Calculated properties

| formula | space group | case | method | remark | result |
|---|---|---|---|---|---|
| monoclinic gallium oxide | - | vanadium-for-Ga substitution, 6-coordinate Ga site, mean Ga–O bond length 2.00 Å, spin-only moments 1 μB (charge +1) and 2 μB (charge 0) | HSE06 | the host also self-traps holes; such energies were too low in their lab check | photon energy of vertical emission on hole capture at charge 0, if radiative 1.37 eV; vertical photoionisation energy for hole release from charge state +1 3.37 eV |
| monoclinic HfO2 | P21/c | C on O's site next to Sn on Hf's site, on the O site with 3 Hf neighbours at a mean 2.08 Å, net spin 1 μB at charge +1 and 2 μB at charge 0 | HISS | one charge is never the lowest (negative U); the spin is unsure; the host also self-traps holes; such values missed their lab check | photon energy of vertical emission on hole capture at charge 0, if radiative 1.00 eV |
| monoclinic zirconia | P21/c, no. 14 | Cu-for-Zr substitution, μ_tot(q = -2) = 1 μB, μ_tot(q = -3) = 0 μB | HSE06 | such energies were too low in their lab check | photon energy of vertical emission on electron capture at charge -2, if radiative 0.07 eV; vertical photoionisation energy for electron release from charge state -3 2.27 eV |
| 4H-silicon carbide | P63mc, no. 186 | P–P complex (P_C–P_Si), hk configuration, C(h) and Si(k) sites, total magnetic moment 1 μ_B for q = +1 and 0 μ_B for q = 0 | HISS | one charge is never the lowest (negative U); such values missed their lab check | photon energy of vertical emission on electron capture at charge +1, if radiative 0.14 eV; vertical photoionisation energy for electron release from charge state 0 1.79 eV; photon energy of vertical emission on hole capture at charge 0, if radiative 1.89 eV; vertical photoionisation energy for hole release from charge state +1 3.55 eV |